Calculated properties

hexagonal lanthanum(III) oxide, Y_{La} center, charge +1, spin 1/2, about C1 symmetry, nucleus: O with 1 Y at 2.26 Å and 3 La at 2.38 to 2.52 Å, 2.96 Å from the atom with the most spin; PBEsol on HSE06 geometries; ¹⁷O A_iso: -5.16 MHz; A_dip(¹⁷O) (A∥ = A_iso + 2A_dip): -14.0 MHz; nuclear quadrupole coupling constant of ¹⁷O: -1.98 MHz; atomic spin population (Voronoi partitioning): 0.092 electrons
(50-51) twin in TaN (WC prototype); DFT-r2SCAN (remark: not checked against measurements; a lower structure may exist); Griffith work of fracture to the crystal's plain, relaxed surfaces: 4.44 J/m2
iridium monosilicide in Pnma, orthorhombic, Ti in solid solution, rich limits set by the pure elements or spontaneous vacancies, ignoring other compounds; PBEsol on r2SCAN geometries (remark: the same calculation in r2SCAN missed its lab check; this route is in doubt); activation energy for Ir-vacancy-mediated diffusion at equilibrium under Ir-rich conditions, referenced to the most stable site: 5.60 eV; Si-rich equilibrium activation enthalpy of diffusion via V_Ir, with its most stable site as the zero of energy: 3.41 eV
a single Zr adatom on Ir(100); transition-state theory on r2SCAN+rVV10 (remark: this method missed its lab check on barriers); surface-diffusion hop rate per path, lowest-barrier direction, 25 °C: 1.6e-06 s⁻¹; surface-diffusion hop rate per path, lowest-barrier direction, 100 °C: 0.0073 s⁻¹; surface-diffusion hop rate per path, lowest-barrier direction, 250 °C: 110 s⁻¹; surface-diffusion hop rate per path, lowest-barrier direction, 400 °C: 22000 s⁻¹